compound; space group; case; theory; total spin moment per cell [Bohr magnetons]; largest local spin magnetic moment μ_spin [Bohr magnetons]
tantalum vanadium oxide Ta3VO10; Pm, no. 6; point defect N_O (site 10 of 10), N doping level: 10%; PBEsol; 1; 0.660